Simulation summary

Crystal	Symmetry	Case	Functional	Remark	Result
bare GaN(10-10) surface	-	C atom (in CH3; bonded to 3 H, and to Ga of the surface; one of 2 alike) of reacted AlMe3 (split into CH3Al (on Ga and N) and 2 × CH3 (on Ga)), coverage 1.01 per nm²	r2SCAN ΔSCF on r2SCAN+rVV10 geometries	its lab check passed, but had no case like this; other products may be lower	C 1s core-level binding energy (CLBE, from the surface's pre-adsorption vacuum level, aligned to one measured peak) 288.40 eV
pristine Ru(0001) slab	-	band of the C-O stretch of O bonded to C and Ru (the lower in wavenumber of 2 such; one mode per cell) at the reacting site before the step W(CO)5* → W(CO)4* + CO* (earlier: W(CO)6 dissociates at its bond to CO), 1.0 nm² cell	r2SCAN+rVV10	not checked against measurements	IIR per cell (E ⊥ surface) 2.8 km/mol
dangling bond of N3≡Si• type near the Si3N4 interface with both polar faces of Al0.25Ga0.75N	-	1.0 Å into the amorphous Si3N4 from interface 2, the N face, (000-1), of Al0.25Ga0.75N against Si3N4, total charge 0, reaction: Si-H + H2O → Si-OH + H2	HISS	one path at one site in one model; not checked against measurements	ETS − EIS 1.96 eV; back-reaction barrier, Eb,rev 1.63 eV; reaction energy 0.33 eV
MgO	Fm-3m	Re on Mg's site, charge -1, atom: O with 5 Mg at 1.98 to 2.08 Å and 1 Re at 2.26 Å, 2.3 Å from the defect	PBEsol ΔSCF on r2SCAN geometries	such values missed their lab check	O 1s XPS chemical shift relative to the defect-free host -0.51 eV
Ni adatom on Au(111)	-	-	r2SCAN+rVV10	-	d_min(adatom–Au) at the saddle point of the lowest-energy hopping path 2.44 Å; transition-state height above the clean surface's topmost atom, for the lowest-barrier hop 1.70 Å; net atomic charge from Bader analysis at the saddle of the easiest hop 0.41 e; magnitude of the adatom's Hirshfeld spin moment at the transition state of the lowest-barrier hop 1.12 μB
monoclinic hafnium(IV) oxide	P21/c, No. 14	In substitutional on Hf complexed with a H interstitial (In(Hf)–H(i)), net spin 1 μB at charge -1 and 0 μB at charge -2, in a metastable form at charge -1	HSE06	one charge is never the lowest (negative U); the pair isn't bound at some charges; the host also self-traps holes; such energies were too low in their lab check	vertical emission energy for radiative hole capture at charge state -2 1.23 eV; E_abs for hole photoemission to the valence band from q = -1 (vertical) 5.11 eV
C6H6 on the (321) surface of molybdenum precovered with 16.2 oxygen atoms per nm²	-	1.11 nm² cell	RPBE//rev-vdW-DF2	the same calculation in rev-vdW-DF2 missed its lab check on clean surfaces; it binds differently on the clean surface	adsorption energy relative to that on the clean surface (positive = destabilized) 1.17 eV
SiH3CH3* dissociation to SiH2CH3* + H* over the hexagonal MoSi2(10-11) surface with Si termination	-	-	RPBE//rev-vdW-DF2	-	TS energy vs. gas-phase reactant 0.84 eV
single layer Si2STe of SnS type (upper: Si and S, lower: Si and Te)	-	uniform polarization reversal at fixed lattice, s is the path length over all atoms	r2SCAN+rVV10	not checked against measurements	polar metal displacement u_armchair at s = 0.34 Å 0.42 Å; polar metal displacement u_armchair at s = 0.7 Å 0.17 Å; polar metal displacement u_armchair at s = 1.15 Å 0.14 Å; polar metal displacement u_armchair at s = 1.57 Å 0.10 Å; polar metal displacement u_armchair at s = 2.01 Å 0.07 Å; polar metal displacement u_armchair at s = 2.35 Å 0.09 Å
amorphous In-Ga-Zn oxide (In:Ga:Zn = 3:2:1)	-	O atom (bonded to 2 In, 1 Ga and 1 Zn; 3.57 Å from the defect) at interstitial H (charge +1; as a hydroxyl; nearest metals Ga at 2.4 Å, Zn at 2.7 Å, In at 2.7 Å, Ga at 2.8 Å and In at 3.2 Å)	LAK on r2SCAN geometries	such values missed their lab check; a learned potential made the glass	NQCC C_Q for ¹⁷O -2.49 MHz
pristine (110) surface of rutile SnO2	-	ordered monolayer of the phosphonic acid C7H9O3P (R-PO(OH)2 → RPO3H* + H*, R = benzyl, H* on a surface anion)	optB88-vdW on rev-vdW-DF2 geometries	not checked against measurements; sensitive to the slab's thickness; a small difference, which magnifies errors; at one density or more, not every molecule is bonded to the surface; at one density or more, a proton has passed between the heads, so the equation gives their average form	ΔE_rxn per additional molecule for a coverage change from 3.11 to 4.66 nm⁻² (exothermic if negative) -1.7 eV
monoclinic zirconium(IV) oxide	P21/c, No. 14	Co substitutional on Zr (Co(Zr)), charge -1, spin 2, about C1 symmetry, nucleus: Zr with 7 O at 2.05 to 2.29 Å, 3.82 Å from the atom with the most spin	PBEsol on HSE06 geometries	hardly checked against measurements for such a metal; the isotropic part lacks core polarization	Zr-91 spin-dipolar hyperfine constant A_dip (A∥ = A_iso + 2A_dip) -0.78 MHz
Si(111) covered by 1 ML H (one per top Si atom)	-	etch step (*Si)SiHF2 + H(g) → *Si• + SiH2F2(g) (H• breaking the last Si-Si back bond), 1.15 nm² cell	HSE06-D3(BJ)//r2SCAN+rVV10 with a ωB97M-V cluster correction	not checked against measurements	E_rxn, isolated reactants to isolated products -1.01 eV; E(adsorbed products) − E(separated reactants) -1.25 eV; E_des(product) 0.24 eV
hexagonal tantalum(III) nitride	P-6m2, No. 187	Cd substitutional on Ta (Cd(Ta))	RPBE on r2SCAN geometries	not checked against measurements; a structure wasn't relaxed in its final electronic state	heat of solution of cadmium (references: bulk Cd and bulk Ta) 5.23 eV
non-crystalline In–Ga–Zn oxide with [In]:[Ga]:[Zn] = 4:1:1	-	O atom (bonded to 2 In and 1 Ga; 3.14 Å from the defect) at interstitial H (charge -1; as H on metal; nearest metals In at 1.8 Å, In at 2.1 Å, Zn at 3.0 Å, In at 3.1 Å and In at 3.4 Å)	HSE06 on r2SCAN geometries	such values missed their lab check; a learned potential made the glass; usually not the lowest form at this charge	NQCC C_Q for ¹⁷O 3.79 MHz
amorphous SiO2 with 4.1 F atoms/nm²	-	N atom (bonded to 2 C and Mo) of intact adsorbed Mo(NtBu)2(NMe2)2, coverage 0.69 per nm²	PBEsol ΔSCF on r2SCAN+rVV10 geometries	not checked against measurements; one small patch, and a learned potential made the glass; the surface is metastable, as it has a lower form	N 1s core-level shift (CLS) vs. N bonded to 2 C and Mo in gas-phase Mo(NtBu)2(NMe2)2 0.84 eV
a-GaZnO (Ga:Zn = 1:5)	-	Zn atom (bonded to 4 O at 1.94 to 2.05 Å) (the higher in coupling of 2 such), defect-free, quenched sample 6	r²SCAN	such values missed their lab check; a learned potential made the glass; the sign means little, as η is near 1	⁶⁷Zn NMR quadrupolar coupling parameter C_Q 21.5 MHz; quadrupolar asymmetry parameter ηQ 0.90
gas-phase ligand exchange between RhF6 and SiH2I2 to form RhF5I and SiH2FI	-	-	PW6B95-D3(BJ)//ωB97X-D3(BJ)	not checked against measurements; spin-contaminated; a ground state's spin is unsure	reaction enthalpy ΔHr (298 K) -220.5 kJ mol⁻¹
non-crystalline In–Ga–Zn oxide with [In]:[Ga]:[Zn] = 2:1:2	-	O atom (bonded to 3 In and 1 Zn; 3.19 Å from the defect) at interstitial H (charge -1; as a hydroxyl; nearest metals Zn at 2.5 Å, In at 2.7 Å, In at 2.8 Å, In at 3.0 Å and Zn at 3.1 Å)	r²SCAN	such values missed their lab check; a learned potential made the glass; metals trap two of the electrons, and in HSE06 such forms are almost never as stable as charge +1; includes a lasting rearrangement of the glass; the sign means little, as η is near 1	NQCC C_Q for ¹⁷O -3.73 MHz; quadrupolar asymmetry parameter ηQ 0.91
CC(CF3)O* → CF3CO* + C* on Rh(100)	-	-	r2SCAN+rVV10//rev-vdW-DF2	not checked against measurements	surface reaction energy ΔE, each adsorbate in its own cell -1.40 eV
non-crystalline In–Ga–Zn oxide with [In]:[Ga]:[Zn] = 1:3:2	-	Zn atom (bonded to 4 O at 1.92 to 2.01 Å), defect-free, quenched sample 8	r²SCAN	such values missed their lab check; a learned potential made the glass	⁶⁷Zn NMR quadrupolar coupling parameter C_Q 8.1 MHz; quadrupolar asymmetry parameter ηQ 0.36
a-Hf0.5Zr0.5O2/a-SiO2 stack	-	O atom (bonded to 1 Zr at 1.90 Å and 1 Hf at 1.96 Å with an angle of 155°; 3.6 Å from the defect's centre; 1.3 Å into the amorphous Hf0.5Zr0.5O2 from the interface) at an O vacancy (charge 0; 2.7 Å into the amorphous Hf0.5Zr0.5O2 from the interface) in a stack	HSE06	one small model of the interface	IAO atomic charge of oxygen in the electronic ground state -0.73 e
perovskite PbTiO3 with 1 Ti replaced by Zr in a supercell of 8 formula units	-	stress-free, space group P4mm, pseudocubic axes a ≤ b ≤ c	PBEsol on r2SCAN+rVV10 geometries	this method missed its lab check; functionals give different forms of the perovskite cell	ε∞,aa 7.15; b-axis optical permittivity 7.15; ε^∞_cc 6.65
zinc-blende GaAs	F-43m	As on Ga's site next to Zn on Ga's site, charge -1, atom: As with 4 As at 2.53 to 2.61 Å, part of the defect	r2SCAN ΔSCF	such values missed their lab check; one k-point can split like atoms by about 0.3 eV; less sure, as charge may have moved towards the hole	As 3d XPS chemical shift relative to the defect-free host 0.50 eV; core-hole screening component of the arsenic 3d XPS chemical shift vs. the defect-free crystal -0.14 eV
aluminium nitride	-	Mg substitutional on Al complexed with a Mg substitutional on Al (Mg(Al)–Mg(Al)), charge -1, spin 1/2, about Cs symmetry	DD-PBE0 on HSE06 geometries	-	spin population summed over all Al atoms 0.00 electrons; spin population summed over all Mg atoms 0.03 electrons; spin population summed over all N atoms 0.97 electrons
gaseous MnI(CO)3	-	name: tricarbonyliodomanganese	CCSD(T)//ωB97X-D3(BJ)	not checked against measurements; spin-contaminated; probably a little low, as the bonds to iodine come out too short	anion vertical detachment energy 2.43 eV
β-Si3N4	P63/m	Mg on Si's site next to P on Si's site, charge +1, spin 1, about C1 symmetry, nucleus: N with 2 Si at 1.72 to 1.74 Å and 1 Mg at 1.98 Å, 3.17 Å from the atom with the most spin	r2SCAN on HSE06 geometries	in a test radical the isotropic part was over 25% off the all-electron value	¹⁴N isotropic hyperfine coupling constant 13.8 MHz; axial part b of the ¹⁴N hyperfine interaction (A∥ = a_iso + 2b) 12.2 MHz
gaseous CoH(cod)⁻	-	doublet, anion of: (1,5-cyclooctadiene)hydridocobalt	ωB97M-V//ωB97X-D3(BJ)	spin-contaminated	ΔEel(doublet → quartet) 0.26 eV
Si on Hf's site near the interface of Hf0.5Zr0.5O2/SiO2 on Si(001)	-	0.9 Å into the amorphous Hf0.5Zr0.5O2 from interface 2, the first interface of SiO2 with Hf0.5Zr0.5O2, at a site bonded to 6 O	HISS	one site in one model; one charge is only metastable; not converged with the cell's size; the same calculation in HSE06 missed its lab check	E(0/-1) − EV, with EV of Si 2.45 eV
InAs (space group F-43m) doped with Ca to 1.1×10²¹ cm⁻³ (6.25% substitution of In)	-	periodic array of neutral dopants, at the undoped r2SCAN+rVV10 lattice, no spin-orbit coupling	HSE06 on r2SCAN geometries	not checked against measurements	distance of EF below the VB edge (undoped host, equal number of holes, jellium countercharge) 0.299 eV
a-InZnO (In:Zn = 1:3)	-	Zn atom (bonded to 4 O; to 5 O without the defect; 3.76 Å from the defect) at interstitial H (charge -1; as H on metal; nearest metals Zn at 1.6 Å, Zn at 1.7 Å, Zn at 2.0 Å, Zn at 2.6 Å and Zn at 3.4 Å)	LAK on r2SCAN geometries	such values missed their lab check; a learned potential made the glass; usually not the lowest form at this charge	⁶⁷Zn NMR quadrupolar coupling parameter C_Q -19.2 MHz
4H-carborundum	-	P substitutional on C complexed with a Sc substitutional on Si (P(C)–Sc(Si)), 4H polytype, charge +1, spin 1/2, on the quasi-cubic site of C and the quasi-cubic site of Si, about Cs symmetry, nucleus: C with 4 Si at 1.87 to 1.90 Å, 2.77 Å from the atom with the most spin, mean of 2 alike	DD-PBE0 on HSE06 geometries	-	¹³C Fermi contact term a 15.5 MHz; dipolar part of the ¹³C hyperfine interaction, (A∥ − A_iso)/2 7.72 MHz; integrated spin magnetization in the atom's Voronoi volume 0.070 electrons